First-principles data

r²SCAN+rVV10//rev-vdW-DF2 gives SiHBr(ads) → SiH(ads) + Br(ads) on Si-terminated C54-phase TiSi2(111) (remark: the same calculation in rev-vdW-DF2 missed its lab check) an activation barrier from the adsorbed reactant of 0.62 eV.
RPBE//rev-vdW-DF2 predicts that the elementary step CH2OH* → CHOH* + H* at the Al/Ir-terminated (110) surface of IrAl has an activation barrier from the adsorbed reactant of 0.68 eV.
optB88-vdW//rev-vdW-DF2 gives the elementary step C2H4* → CH2CH* + H* on C-covered Ir(111) with 3.9 preadsorbed C atoms per nm² (in-plane cell area 1.03 nm²) (remark: the same calculation in rev-vdW-DF2 missed its lab check on clean surfaces' barriers; the search may have missed a lower arrangement of the layer) an activation barrier from the adsorbed reactant of 0.58 eV and an energy of the transition state less that on the clean surface, both relative to the gas of 0.42 eV.
RPBE//rev-vdW-DF2 predicts that the reaction CH2CNHCH2* → CH2CNHCH* + H* on Rh(111) has an activation barrier from the adsorbed reactant of 0.65 eV.
rev-vdW-DF2 gives CHCHCHCHCH* → CHCHCHCCH* + H* on the Ni/Si-terminated NiSi(010) surface (lattice parameters b < a < c) (remark: this method missed its lab check; the surface itself rearranges) an activation barrier from the adsorbed reactant of 1.22 eV.
rev-vdW-DF2 predicts that Al(CH3)3Cl(ads) → Al(CH3)3(ads) + Cl(ads) on Al-terminated Al3Ti(110) (remark: this method missed its lab check; only an estimate, as no saddle converged) has an activation barrier from the adsorbed reactant of 0.27 eV.
r²SCAN+rVV10//rev-vdW-DF2 gives Ru–ring bond cleavage in adsorbed Ru(cyclo[C(CH2CH2)CHCHCHCHCH]) on Ru(10-15), giving Ru* and cyclo[C(CH2CH2)CHCHCHCHCH]* (remark: the same calculation in rev-vdW-DF2 missed its lab check; the barrier may be too low, as DFT didn't follow the whole path) an activation barrier from the adsorbed reactant of 1.03 eV.
RPBE//rev-vdW-DF2 gives the reaction Hf(N(CH3)2)2* → Hf(N(CH3)2)* + N(CH3)2* on Si-terminated HfSi(210) (axes b < c < a) (remark: the saddle has no imaginary mode on a rigid slab) an activation barrier from the adsorbed reactant of 1.42 eV.
rev-vdW-DF2 predicts that the surface reaction MoONCl(ads) → MoOCl(ads) + N(ads) on the Mo/N termination of β-Mo2N(001) (remark: this method missed its lab check) has an activation barrier from the adsorbed reactant of 1.24 eV.
r²SCAN+rVV10//rev-vdW-DF2 gives Ta(CH3)2Cl(ads) → Ta(CH3)2(ads) + Cl(ads) on Al-terminated Al3Ta(110) (remark: the same calculation in rev-vdW-DF2 missed its lab check) an activation barrier from the adsorbed reactant of 0.58 eV.
r²SCAN+rVV10//rev-vdW-DF2 gives the reaction Al(C2H5)3* → Al(C2H5)2* + C2H5* on Al/Ni-terminated NiAl(110) precovered with 3.0 (Cp) per nm² (in-plane cell area 1.64 nm²) (remark: the same calculation in rev-vdW-DF2 missed its lab check on clean surfaces' barriers) an activation barrier from the adsorbed reactant of 1.45 eV and an energy of the transition state relative to the gas-phase reactant of 0.39 eV.
rev-vdW-DF2 predicts that SiF2CH3* → CH3* + SiF2* on Si-terminated PtSi(011) (lattice parameters b < a < c) (remark: this method missed its lab check) has an activation barrier from the adsorbed reactant of 1.25 eV.
rev-vdW-DF2 predicts that *Al(CH3CH(CH2)CH3)2I → *Al(CH3CH(CH2)CH3)2 + *I over θ-CuAl2(001) (Al-terminated) (remark: this method missed its lab check; the top lies below the separated reactants or products) has an activation barrier from the adsorbed reactant of 0.14 eV and an energy of the transition state relative to the gas-phase reactant of -1.56 eV.
r²SCAN+rVV10//rev-vdW-DF2 gives the elementary step CH3NCH* → CH3N* + CH* on Al3Sc(111) with mixed Al/Sc termination (remark: the same calculation in rev-vdW-DF2 missed its lab check) an activation barrier from the adsorbed reactant of 0.77 eV.
r²SCAN+rVV10//rev-vdW-DF2 gives the elementary step TiCl3* → TiCl2* + Cl* at the N/Ti-terminated (100) surface of TiN (remark: the same calculation in rev-vdW-DF2 missed its lab check) an activation barrier from the adsorbed reactant of 0.97 eV.
optB88-vdW//rev-vdW-DF2 predicts that Al(N(CH3)2)(Cp)_ads → Al(Cp)_ads + N(CH3)2_ads on CoAl(110) (Al/Co termination, Cp = cyclopentadienyl) (remark: the same calculation in rev-vdW-DF2 missed its lab check) has an activation barrier from the adsorbed reactant of 0.96 eV.